Calculated properties

MgNbAl2 in P4/mmm, (111) surface; PBEsol; specific surface energy 1.19 J/m2
TiSi2O6 in C2, (001) surface; r²SCAN; specific surface energy 0.58 J/m2
In1 Mg2 Na1 Te4(101) surface in I-42m, #121; r²SCAN+rVV10; specific surface energy 0.44 J/m2
Cd3ZnTe4 in I-42m, (110) surface; r²SCAN+rVV10; specific surface energy 0.39 J/m2
Ca3SnTe4 in Pm-3m, (110) surface; r²SCAN; specific surface energy 0.44 J/m2
La2Al4O9 in Pbam, (121) surface; r²SCAN; specific surface energy 1.18 J/m2
Ba1 O6 Pb1 Sc1 Ta1(11-20) surface in R3m, #160; r²SCAN; specific surface energy 1.31 J/m2
Nb2 O3(10-11) surface in R-3, #148; r²SCAN; specific surface energy 0.93 J/m2